When a Zn atom (bonded to 4 O at 1.92 to 2.12 Å) in amorphous InGaZnO4 of low density (5.24 g/cm³) (defect-free, quenched sample 8) is calculated with LAK on r2SCAN geometries (remark: such values missed their lab check; a learned potential made the glass), the ⁶⁷Zn NQCC (C_Q) is 37.3 MHz.